Calculated properties

1. Pt diffusion along the Si²⁺-O-Si⁴⁺ path (across 30, Si-O-Si bond angle 163°) in Si(110)/SiO2 interface model D at a strain of +2.0%: hybrid DFT (HSE06) formation energy referenced to the atom in crystalline Si 2.05 eV, migration barrier 0.68 eV
2. B hopping along Si⁰-Si³⁺-O at a Si(001)/SiO2 interface, model B (entry 5: Si-Si 2.34 Å, Si-O-Si 137°) with charge +1: hybrid DFT (HSE06) E_final − E_initial for the jump 1.17 eV